SiO2(101) (α-cristobalite, 4.9 single silanols/nm²), band of the Zr-O stretch of O bonded to Hf and Zr (mixed with the Zr-N stretch of N bonded to two C and Zr; Hf-O stretch of OH bonded to Hf and Zr; one mode per cell) at the reacting site after the step Hf-O-H* + Zr(NMe2)4 → Hf-O-Zr(NMe2)3* + HNMe2 (earlier: HfCl4 binds at O-H and loses Cl as HCl, then H2O replaces the grafted group's Cl with OH, releasing HCl (three times)), 1.6 nm² supercell / r2SCAN+rVV10 (remark: the product may have lower forms) / bond length averaged over the stretching bonds 2.027 Å / axial component of the bond's Cartesian interatomic force constant 11.9 eV/Å²